Computed values

| Formula | Symmetry | Method | Computed band gap [eV] |
|---|---|---|---|
| BaCaSn | Pnma | HSE06 | 0.58 |